An ultrathin sheet of PtSnSSe<sub>3</sub> (No. 6) (1 layer) was studied in PBE+D3(BJ) (remark: doubtful), where its EA equals 4.55 eV.

the rhombohedral AlBiO<sub>3</sub> (11-20) surface (8.0 Å film) was studied in r2SCAN (remark: doubtful: it includes the strain energy of another functional's geometry), where its specific surface energy equals 1.34 J/m².